Compound  Case  Theory  Remark  Result
Si–Si bond scission by H2F3⁻ in water for the silicon model cluster SiH(SiH3)2–SiH3  3 further explicit waters, etchant at 1 mol/L, associative path  LC-ωPBE-D3(BJ)/SMD//B3LYP-D4  this method missed its lab check; the change with temperature is unreliable  decadic logarithm of the Eyring–Polanyi rate per bond in s⁻¹ at 80 °C with etchant at 1 mol dm⁻³ -7.6
aqueous oxidation of the Si-Si bond of SiH-Si across the dimer of a nine-atom cage cut from Si(100) and capped with H (a cluster model of silicon) by peracetic acid  3 further explicit waters, etchant at 1 mol/L, one-step oxidation  LC-ωPBE-D3(BJ)/SMD//B3LYP-D4  this method missed its lab check; the change with temperature is unreliable  decadic logarithm of the Eyring–Polanyi rate per bond in s⁻¹ at 80 °C with etchant at 1 mol dm⁻³ -7.9
aqueous Ge(OH)3-SnH3 + HF2⁻ reaction (Ge–Sn cleavage, GeSn cluster model)  3 further explicit waters, etchant at 1 mol/L, associative path  PBE0-D3(BJ)/SMD//B3LYP-D4  this method missed its lab check; the change with temperature is unreliable  decadic logarithm of the Eyring–Polanyi rate per bond in s⁻¹ at 80 °C with etchant at 1 mol dm⁻³ -5.2
silicon–carbon bond rupture by F⁻ together with NH4⁺ in water for the Si(OH)3–CH3 cluster representing a low-k organosilicate  3 further explicit waters, etchant at 1 mol/L, its parts already together, associative path  PBE0-D3(BJ)/SMD//B3LYP-D4  this method missed its lab check; the change with temperature is unreliable  log₁₀(k_TST/s⁻¹) per bond (80 °C, [preassociated etchant] = 1 M) -12.7
aqueous reaction Si(NH2)(OH)2-N(SiH3)2 + HF + H3O⁺ (Si–N cleavage, silicon nitride cluster model)  3 further explicit waters, etchant at 1 mol/L, its parts already together, associative path  r2SCAN-D4/SMD//B3LYP-D4  this method missed its lab check; the change with temperature is unreliable; probably overstates the barrier, as another protonated group would leave first; ωB97M-V's Si-N barriers are far below those from measured etch rates  log₁₀(k_TST/s⁻¹) per bond (80 °C, [preassociated etchant] = 1 M) 9.4
aqueous cleavage of the Si-P bond of SiH2(OH)-PH2 (a cluster model of phosphorus-doped silicon) by water  3 further explicit waters, in pure water, associative path  DLPNO-CCSD(T)/CBS//B3LYP-D4 plus ωB97M-V/SMD solvation  this method missed its lab check; the change with temperature is unreliable  log10(k_Eyring/s⁻¹) per bond at 80 °C in pure water -4.2; log10(k_Eyring/s⁻¹) per bond at 160 °C in pure water -2.4
hydrolytic cleavage of the germanium–oxygen bond of the GeO2 model compound Ge(OH)F2-OGe(OH)3 by H2O in an aqueous medium  3 further explicit waters, in pure water, associative path  r2SCAN-D4/SMD//B3LYP-D4  this method missed its lab check; the change with temperature is unreliable  log10(k_Eyring/s⁻¹) per bond at 80 °C in pure water 9.0; log10(k_Eyring/s⁻¹) per bond at 160 °C in pure water 9.3
Hf–N bond breaking by OH⁻(aq) in the Hf(OH)3-NH2 cluster model of an oxidized Hf nitride surface  3 further explicit waters, etchant at 1 mol/L, hydrolysis  PBE0-D3(BJ)/SMD//B3LYP-D4  this method missed its lab check; the change with temperature is unreliable; the metal has fewer neighbors than in many solids, so may react far more easily than its film; the metal may hold too few waters; ωB97M-V's barriers on metals are below measured ones  decadic logarithm of the Eyring–Polanyi rate per bond in s⁻¹ at 80 °C with etchant at 1 mol dm⁻³ 6.2
aqueous reaction Si(NH2)3-NH2 + H3PO4 + H3O⁺ (Si–N cleavage, silicon nitride cluster model)  3 further explicit waters, etchant at 1 mol/L, its parts already together, associative path  r2SCAN-D4/SMD//B3LYP-D4  this method missed its lab check; the change with temperature is unreliable; probably overstates the barrier, as another protonated group would leave first; ωB97M-V's Si-N barriers are far below those from measured etch rates  log₁₀(k_TST/s⁻¹) per bond (80 °C, [preassociated etchant] = 1 M) 0.0; log₁₀(k_TST/s⁻¹) per bond (160 °C, [preassociated etchant] = 1 M) 2.5
the aqueous cleavage of the Si-H bond of Si(SiH3)(CH3)(OH)-H (a cluster model of silicon with carbon) by HF2⁻  3 further explicit waters, etchant at 1 mol/L, associative path  LC-ωPBE-D3(BJ)/SMD//B3LYP-D4  this method missed its lab check; the change with temperature is unreliable  decadic logarithm of the Eyring–Polanyi rate per bond in s⁻¹ at 80 °C with etchant at 1 mol dm⁻³ 1.2
aqueous cleavage of the Si-O bond of Si(CH2NH2)(OH)2-OSiH3 (a cluster model of a low-k film or a silane's monolayer) by F⁻  3 further explicit waters, etchant at 1 mol/L, associative path  ωB97M-V/C-PCM//B3LYP-D4  this method missed its lab check; the change with temperature is unreliable  decadic logarithm of the Eyring–Polanyi rate per bond in s⁻¹ at 80 °C with etchant at 1 mol dm⁻³ 7.2
the aqueous cleavage of the Sn-O bond of Sn(OH)3-OSn(OH)3 (a cluster model of SnO2) by F⁻  no further explicit waters, etchant at 1 mol/L, a path on which the metal first binds the new group  ωB97M-V/C-PCM//B3LYP-D4  this method missed its lab check; the change with temperature is unreliable; the metal has fewer neighbors than in many solids, so may react far more easily than its film; the metal may hold too few waters; with so few waters the separated reactants lie too high, so the etchant seems too reactive; ωB97M-V's barriers on metals are below measured ones; forms with a further bridge, which can be much lower, were left out  decadic logarithm of the Eyring–Polanyi rate per bond in s⁻¹ at 80 °C with etchant at 1 mol dm⁻³ -4.8
the aqueous oxidation of the Ge-Si bond of Ge(SiH3)(OH)2-SiH3 (a cluster model of SiGe) by Cl2  3 further explicit waters, etchant at 1 mol/L, one-step oxidation  LC-ωPBE-D3(BJ)/SMD//B3LYP-D4  this method missed its lab check; the change with temperature is unreliable; ωB97M-V's barriers for Ge and SiGe are far above those from measured etch rates  decadic logarithm of the Eyring–Polanyi rate per bond in s⁻¹ at 80 °C with etchant at 1 mol dm⁻³ -2.3
Si-Si bond cleavage in SiH2F-SiH3 (a cluster model of silicon) by HF in aqueous solution  3 further explicit waters, etchant at 1 mol/L, associative path  PBE0-D3(BJ)/SMD//B3LYP-D4  this method missed its lab check; the change with temperature is unreliable  decadic logarithm of the Eyring–Polanyi rate per bond in s⁻¹ at 80 °C with etchant at 1 mol dm⁻³ -0.8
the aqueous oxidation of the Ge-H bond of GeH(GeH3)2-H (a cluster model of germanium) by H2O2  3 further explicit waters, etchant at 1 mol/L, one-step oxidation  DLPNO-CCSD(T)/CBS//B3LYP-D4 plus ωB97M-V/SMD solvation  this method missed its lab check; the change with temperature is unreliable; B3LYP-D4 and ωB97M-V disagree, so the saddle may be misplaced; ωB97M-V's barriers for Ge and SiGe are far above those from measured etch rates  decadic logarithm of the Eyring–Polanyi rate per bond in s⁻¹ at 80 °C with etchant at 1 mol dm⁻³ -8.1
cleavage of the germanium–hydrogen bond by aqueous F⁻ in germanium modeled as a GeH(GeH3)F–H cluster  3 further explicit waters, etchant at 1 mol/L, associative path  r2SCAN-D4/SMD//B3LYP-D4  this method missed its lab check; the change with temperature is unreliable; a lower path may exist; ωB97M-V's barriers for Ge and SiGe are far above those from measured etch rates  decadic logarithm of the Eyring–Polanyi rate per bond in s⁻¹ at 80 °C with etchant at 1 mol dm⁻³ -9.4